With HSE06, we obtain for LiNbO3-type ZnGeO3 an energy of formation of -1.6 eV/atom.
Calculations on Pd2Ni3PtSi4 (palladium nickel platinum silicide) (space group Amm2, orthorhombic) with r²SCAN yield an energy of formation of -0.5 eV/atom.
With r²SCAN, we obtain for Zr2VCoCu2 (space group C2/m) an energy of formation of -0.1 eV/atom.
Calculations on the Ti-Ta-Mo compound TiTaMo2 (space group Cmcm, orthorhombic) with PET-OMAD-S (machine-learned potential) yield an energy of formation of -0.1 eV/atom.